compound  symmetry  system  method  remark  net spin magnetisation per cell [Bohr magnetons]  largest single-site spin moment (m_max) [Bohr magnetons]
HfSrLi₂Ge₂  P-62m, hexagonal  neutral Sr vacancy (V_Sr), 36-atom cell  PBEsol  doubtful: the moment doesn't fit the electron count, so bands are partly filled on this k-mesh  0.812  0.178